Task: estimate the PBE result for Sn5Ge (tin germanide) [Cm].
Answer: density of states within about 0.4 eV of the Fermi level 0.124 states/eV per atom

Q: What does SCAN give for Nb3AlC2 (niobium aluminum carbide) [P63/mmc] (-1.5% uniaxial deformation along [0001])?
A: The density of states within about 0.4 eV of the Fermi level is 0.283 states/eV per atom.

Task: estimate the vdW-DF-C09 result for Hf3Mo3C2N4 [P-3m1] (external pressure of 20 GPa).
Answer: density of states within about 0.4 eV of the Fermi level 0.421 states/eV per atom

Q: What does optB88-vdW give for TaMo3S5Te3 [Pm] ((001) plane strained biaxially by -2.4%)?
A: The density of states within about 0.4 eV of the Fermi level is 0.281 states/eV per atom.